formula; symmetry; case; functional; remark; result
MnPdO4; P21/c; -; r2SCAN+rVV10; -; largest on-site spin moment 2.510 μB
Cs2F6NaTi (110); Fm-3m, No. 225; 12.3 Å film; LDA; -; largest on-site spin moment 0.930 μB
monoclinic O2Zr; P21/c, No. 14; W atom occupying a Zr lattice site (W_Zr), 1 in 8; PBEsol; doubtful: differences from other cells or methods may come from unequal k-meshes, smearings or other settings; largest on-site spin moment 0.916 μB
CsS3V (100); P-1, No. 2; 10.3 Å film; r2SCAN; -; largest on-site spin moment 1.248 μB
NpRu2Si2 (100); I4/mmm, No. 139; 8.2 Å film; LDA; doubtful: the result may have an error that comes from the set-up or the analysis; largest on-site spin moment 3.374 μB
A-type Ho2O3; -; -; PBEsol+SOC; not the ground state; "largest on-site spin moment 3.724 μB; largest orbital moment magnitude on any atom 3.295 μB"
monoclinic DyNbO4; -; -; HSE06; -; largest on-site spin moment 4.913 μB
Mg2RuFeO6; R3; neutral Li interstitial, 40-atom cell; r2SCAN; doubtful; largest on-site spin moment 3.842 μB
AgCNO; P21/m, No. 11; Re atom occupying an Ag lattice site (Re_Ag), 1 in 8; rVV10; doubtful: the result may have an error that comes from the set-up or the analysis; largest on-site spin moment 1.893 μB
K2NaCrF6; Fm-3m; -; LDA; -; largest on-site spin moment 2.949 μB
Ca2MnO4; -; (010) film, about 14 Å thick (on the ordered crystal's own axes), with Pb for the outermost Ca; TASK; -; largest on-site spin moment 3.224 μB
rhombohedral perovskite GaLaO3; -; W atom occupying a Ga lattice site (W_Ga), 1 in 8; r2SCAN; doubtful; largest on-site spin moment 1.486 μB
K2NaCuF6; Fm-3m; -; PBEsol+U; not the ground state; largest on-site spin moment 1.160 μB
Rb2PuCl6; P-3m1; -; mBEEF; -; largest on-site spin moment 4.204 μB
KO3Ta; C2/m, No. 12; neutral O vacancy defect (Vac_O) (site 2 of 3), 30-atom cell; PBEsol; doubtful: differences from other cells or methods may come from unequal k-meshes, smearings or other settings; largest on-site spin moment 0.375 μB
NpOS; P4/nmm; (100) surface, 9.4 Å film; r2SCAN; -; largest on-site spin moment 3.218 μB